With r2SCAN, we obtain for a germanium atom occupying a platinum lattice site in In3Pt2 (P-3m1, No. 164) (1 out of 12) (remark: doubtful) a substitutional energy of 2.84 eV.
With PET-OMat-S+D3(BJ) (machine-learned potential), we obtain for Zn substituting for Cu in CuAu-ordered CuAlSe2 (P-4m2) (1 in 8) a substitutional energy of 0.06 eV.
With r2SCAN+rVV10, we obtain for a boron atom occupying a silicon lattice site in ordered Si0.5Ge0.25Sn0.25 (Fmm2, No. 42) (1 out of 16) (remark: doubtful) a substitutional energy of 0.77 eV.
With PBEsol, we obtain for Ti substituting for In (site 1 of 2) in YScInN3 (C2) (1 in 6) a substitutional energy of -3.31 eV.
With r2SCAN, we obtain for a tin atom occupying a silicon lattice site in ordered Ge0.75Si0.25C (Pm, No. 6) (1 out of 4) a substitutional energy of 0.79 eV.
Calculations on a tungsten atom occupying a molybdenum lattice site in Ni5Mo (F-43m, No. 216) (1 out of 4) with PBEsol yield a substitutional energy of -0.14 eV.
With PET-OMat-S (machine-learned potential), we obtain for a magnesium atom occupying an indium lattice site (site 2 of 2) in In2ScN3 (Cc, No. 9) (1 out of 12) a substitutional energy of -0.75 eV.
With PET-OMat-S (machine-learned potential), we obtain for a manganese atom occupying a ruthenium lattice site in Ru2SrSiP (I4mm, No. 107) (1 out of 10) a substitutional energy of 0.70 eV.
With PET-OMat-S+D3(BJ) (machine-learned potential), we obtain for a lead atom occupying a silver lattice site in a sheet of HfAg2Cl6 (1 out of 8) a substitutional energy of -0.65 eV.
With PBEsol, we obtain for Ru substituting for Sb in famatinite Cu3SbS4 (I-42m) (1 in 4) a substitutional energy of 0.09 eV.
With r2SCAN, we obtain for a bromine atom occupying a chlorine lattice site in SnCs2Cl2At2 (I4/mmm, No. 139) (1 out of 10) a substitutional energy of 0.31 eV.
With BLYP, we obtain for a palladium atom occupying an iridium lattice site in IrScO4 (P2_1/c, No. 14) (1 out of 8) (remark: doubtful: it includes the strain energy of another functional's geometry) a substitutional energy of 1.73 eV.
Calculations on a phosphorus atom occupying a nitrogen lattice site (next to 1 Si) in HfGe4SiN8 (R3m, No. 160) (1 out of 32) with MACE-MPA-0 (machine-learned potential) yield a substitutional energy of 2.71 eV.
Calculations on a nitrogen atom occupying a selenium lattice site (site 2 of 2) in ordered MoS0.25Se0.5Te1.25 (Cm, No. 8) (1 out of 4) with optB88-vdW (remark: doubtful: it includes the strain energy of another functional's geometry) yield a substitutional energy of 1.10 eV.
With PBEsol, we obtain for an arsenic atom occupying a selenium lattice site (site 1 of 7) in Zn2Cd5Se7 (Cm, No. 8) (1 out of 21) a substitutional energy of 1.93 eV.
With LDA, we obtain for S substituting for Se (site 3 of 4) in AsSe2 (C2/m) (1 in 24) a substitutional energy of -0.13 eV.
Calculations on Cd substituting for Ag in BaSrPdAg (F-43m) (1 in 8) with PBEsol yield a substitutional energy of 0.08 eV.
With LDA, we obtain for a tin atom occupying a phosphorus lattice site (4-fold site) in MgP2 (Cmce, No. 64) (1 out of 24) (remark: doubtful: it includes the strain energy of another functional's geometry) a substitutional energy of 1.60 eV.
Calculations on an iodine atom occupying a tellurium lattice site (next to 3 Mg and 1 Zn) in Zn2MgSeTe2 (P3m1, No. 156) (1 out of 18) with MACE-MPA-0+D3(BJ) (machine-learned potential) yield a substitutional energy of -0.55 eV.
With PBEsol, we obtain for a magnesium atom occupying a zirconium lattice site (site 1 of 4) in Zr5Te6 (P-3m1, No. 164) (1 out of 15) a substitutional energy of 1.94 eV.
Calculations on a nickel atom occupying a platinum lattice site in PtB (R-3m, No. 166) (1 out of 14) with r2SCAN+rVV10 yield a substitutional energy of 0.26 eV.
Calculations on F substituting for O (site 4 of 6) in AlNbO4 (P2) (1 in 24) with r2SCAN+D3(BJ)-ATM (remark: doubtful: it includes the strain energy of another functional's geometry) yield a substitutional energy of 0.86 eV.
Calculations on a lanthanum atom occupying a calcium lattice site in Mg3CaBa2 (P4/mmm, No. 123) (1 out of 4) with r2SCAN+SOC yield a substitutional energy of -0.10 eV.
With HSE06, we obtain for a cadmium atom occupying a copper lattice site (next to 1 Co, 1 Cu and 6 Sn) in Sn6Cu3Au2Co (P3m1, No. 156) (1 out of 9) (remark: doubtful: it includes the strain energy of another functional's geometry) a substitutional energy of 0.39 eV.